Computed values

Q: What does PBEsol give for trigonal ScPdGe in P31m?
A: The average DOS within approximately ±0.4 eV of the Fermi level is 0.551 states/eV per atom.

Q: What does PBEsol give for a neutral native aluminum interstitial (Al_i) in trigonal LaPtAlO6 in P312 (27-site supercell)?
A: The average DOS within approximately ±0.4 eV of the Fermi level is 0.490 states/eV per atom.

Q: What does rev-vdW-DF2 give for a neutral iridium vacancy (V_Ir) in tetragonal Sc4IrZn3 in P4/mmm (32-site supercell)?
A: The average DOS within approximately ±0.4 eV of the Fermi level is 0.712 states/eV per atom.

Q: What does HSE06 give for tetragonal tungsten hemiboride (W2B) in I4/mcm?
A: The average DOS within approximately ±0.4 eV of the Fermi level is 0.411 states/eV per atom.

Q: What does r2SCAN give for Sn substituting for Ga in Ca2Ga2Al5 in P4/mmm (1 in 8)?
A: The average DOS within approximately ±0.4 eV of the Fermi level is 0.310 states/eV per atom.

Task: estimate the PBEsol result for tetragonal Sr2Zn3SnGe4 in P-4m2.
Answer: average DOS within approximately ±0.4 eV of the Fermi level 0.233 states/eV per atom

Task: estimate the r2SCAN+D3(BJ) result for a neutral native lanthanum interstitial (La_i) in tetragonal La2ScRh4P3 in P-4m2 (30-site supercell).
Answer: average DOS within approximately ±0.4 eV of the Fermi level 0.568 states/eV per atom

Q: What does mBEEF give for Co2AgCu2 in P3m1?
A: The average DOS within approximately ±0.4 eV of the Fermi level is 0.549 states/eV per atom, the spin polarization around the Fermi energy is -48.08 % and the maximum local spin moment is 1.923 μ_B.

Q: What does r2SCAN give for hexagonal dinickel silicide (Ni2Si) in P-62m?
A: The average DOS within approximately ±0.4 eV of the Fermi level is 0.415 states/eV per atom.

Q: What does LDA give for vanadium on the niobium site in hexagonal NbAu2 in P6/mmm (1 out of 9)?
A: The average DOS within approximately ±0.4 eV of the Fermi level is 0.459 states/eV per atom, the spin polarization around the Fermi energy is 9.26 % and the maximum local spin moment is 0.741 μ_B.

Task: estimate the BLYP result for a neutral cobalt vacancy (V_Co) (10-fold site) in hexagonal CaCo6Sb4 in P-6m2 (33-site supercell).
Answer: average DOS within approximately ±0.4 eV of the Fermi level 0.942 states/eV per atom, spin polarization around the Fermi energy -15.85 %, total magnetic moment per cell 6.097 μ_B and maximum local spin moment 0.649 μ_B

Q: What does PBEsol give for triclinic Ca3Au8Sn3 in P-1?
A: The average DOS within approximately ±0.4 eV of the Fermi level is 0.383 states/eV per atom.